Crystal  System  Functional  Remark  Result
GdScO₃ with the perovskite structure  Pnma phase, (110) film biaxially strained by -2%  r2SCAN+rVV10  not checked against measurements  strain energy with respect to the stress-free structure 15.9 meV per formula unit; ½(σ11 + σ22) in the film plane (positive when tensile) -2.1 GPa
product complex for the gas-phase ligand-exchange reaction GaH₂(C₂H₅) + BH₃ → GaH₃ + BH₂CH₂CH₃  2S+1 = 1  ωB97X-D3(BJ)  -  scissile Ga–C bond distance 3.38 angstrom; Ga-C Mayer bond order (bond broken by the reaction) 0.00; scissile B–H bond distance 1.31 angstrom; B-H Mayer bond order (bond broken by the reaction) 0.50; gallium–hydrogen distance for the bond that the reaction forms 1.76 angstrom; bond order (Mayer) of the Ga–H bond formed on going from reactants to products 0.45
bond scission in W(CH₃)₆* giving W(CH₂)(CH₃)₅* + H* on Si-terminated tetragonal WSi₂(112) after adsorption of an additional 14.5 Si atoms nm⁻²  lateral cell area: 1.24 nm²  harmonic transition-state theory on rev-vdW-DF2  this method missed its lab check on clean surfaces' barriers; the search may have missed a lower arrangement of the layer; a lower path, on which other bonds change too, may exist; the barrier may be too low, as DFT didn't follow the whole path; may be too fast, as any rise to the separated fragments isn't counted  log10 γ at 300 °C, γ = reaction probability per gas-surface collision -14.5
bare rutile TiO2(110)  ordered monolayer of the phosphonic acid C18H39O3P (R-PO(OH)2 → RPO3H* + H*, R = octadecyl, H* on a surface anion), 5.23 molecules per nm², 2 per cell  BEEF-vdW on rev-vdW-DF2 geometries  this kind of calculation missed its lab check; sensitive to the slab's thickness; such changes were mostly too negative; not every molecule is bonded to the surface; protons moved, so the layer isn't quite the equation's product  work function change upon coating (vacuum level shift, no band bending) -1.54 eV